Computed values

r²SCAN+SOC run on Pd3InSn2 (Cmcm), (100) surface, 12.2 Å film (remark: doubtful: it includes the strain energy of another functional's geometry) finished: surface energy = 1.08 J/m²
SCAN run on Ca4H3F5 (#6) finished: mean electron effective mass = 1.36 electron masses
HSE run on Ni2AuSe3 (P-3m1), Pt substituting for Ni (6-fold site), 1 in 12 finished: substitution energy = -0.31 eV
MACE-MPA-0 (machine-learned potential) run on Ti5In(10-10) (#189), t_film = 13.1 Å finished: surface energy = 1.89 J/m²